DFT results

crystal; symmetry; system; functional; remark; result; measured
As2NiZr2; P63/mmc, no. 194; -; DFT (r2SCAN); -; "cell parameter a 3.906 angstrom; cell parameter along the c axis 13.251 angstrom"; -
Mg-doped polar orthorhombic Hf0.5Zr0.5O2 (Pca2₁) with Mg on 3.12% of cation sites and charge-compensating vacancies on 1.56% of O sites; -; (001) film, biaxial strain ε = +1%, one quasi-random cation arrangement in a Zr16Hf15MgO63 cell; DFT (r2SCAN); not checked against measurements; "a-axis lattice constant 5.310 angstrom; unit-cell edge b 5.100 angstrom; cell parameter c 5.061 angstrom"; -
wurtzite GaN doped with Sc (16.7% of all cation sites), with the dopants restricted to alternating c-planes; -; unstrained Ga40Sc8N48 supercell; r2SCAN+rVV10; -; "a-axis lattice constant 3.234 angstrom; cell parameter c 5.204 angstrom"; -
perovskite-type SrTiO3/SrZrO3 superlattice with (111) interfaces; -; 2 and 2 cation planes in turn, stress-free, space group Pc, pseudocubic axes a ≤ b ≤ c; DFT-PBEsol; not checked against measurements; "a-axis lattice constant 3.986 angstrom; cell parameter along the b axis 3.997 angstrom; unit-cell edge length c 3.997 angstrom; V per formula unit 63.68 Å3; ⟨B–X–B⟩ angle (B = octahedral cation, X = bridging anion) 161.6 °; maximum deviation of the cell angles from 90° 0.2 °"; -
GaMg2; P-62c, no. 190; -; DFT (r2SCAN); -; "cell parameter a 7.715 angstrom; cell parameter along the c axis 6.875 angstrom"; a = 7.861, c = 6.958 Å (hexagonal)
wurtzite-structure GaN containing 16.7 at.% zinc and 8.33 at.% tantalum relative to total cations; -; σ = 0, single SQS configuration, Ga36Zn8Ta4N48; hybrid DFT (HSE06); not checked against measurements; "a-axis lattice constant 3.225 angstrom; cell parameter c 5.211 angstrom"; -
rutile TiO2 with 1 Ti replaced by Al and 1 interstitial hydrogen in a supercell of 8 formula units; -; lowest-energy configuration found, (101) film coherently strained to MoO2, space group P1, ideal rutile axes; r2SCAN+rVV10; "not checked against measurements; for one orientation of the dopants"; "a-axis lattice constant 4.701 angstrom; cell parameter along the b axis 4.787 angstrom; unit-cell edge length c 2.913 angstrom; V per formula unit 32.73 Å3; maximum deviation of the cell angles from 90° 2.6 °"; -
Cr-doped wurtzite AlN with Cr on 33.3% of cation sites; -; σ = 0, single SQS configuration, Al32Cr16N48; r2SCAN+rVV10; not checked against measurements; "a-axis lattice constant 3.176 angstrom; cell parameter c 4.884 angstrom"; -